DFT results

formula & symmetry & case & theory & result \\
\hline
orthorhombic CaAgZnSi2 & F222 & F222 ordering & SCAN+rVV10 & density of states within about 0.4 eV of the Fermi level 0.197 states/eV per atom \\
trigonal ordered Sn0.5625Si0.4375 & P3m1 & at p = 6 GPa & HSEsol & density of states within about 0.4 eV of the Fermi level 0.108 states/eV per atom \\
Rh6CoNiAl8 & I4/mmm & - & r2SCAN+rVV10 & density of states within about 0.4 eV of the Fermi level 0.353 states/eV per atom \\
monoclinic Ta5S8 & C2/m & at p = 4.5 GPa & DFT (LDA) & density of states within about 0.4 eV of the Fermi level 0.350 states/eV per atom \\
cubic SiTe2 & Pa-3 & -0.8% uniaxial strain parallel to [111] & optB86b-vdW & density of states within about 0.4 eV of the Fermi level 0.591 states/eV per atom \\
tetragonal CuSn3O4 & P4mm & under biaxial strain of -1% in the (001) plane & rev-vdW-DF2 & density of states within about 0.4 eV of the Fermi level 0.203 states/eV per atom; energy relative to the unstrained cell 2.130 meV/atom; mean in-plane stress, positive in tension -1.955 GPa \\
monoclinic Ti3NbAl8 & Cm & +2% strain along [010], no Poisson relaxation & BEEF-vdW & density of states within about 0.4 eV of the Fermi level 0.463 states/eV per atom \\
rhombohedral Al3B4N6As & R3m & under biaxial strain of +0.8% in the (0001) plane & MS-PBEl & density of states within about 0.4 eV of the Fermi level 0.052 states/eV per atom; energy relative to the unstrained cell 1.452 meV/atom; mean in-plane stress, positive in tension 3.611 GPa \\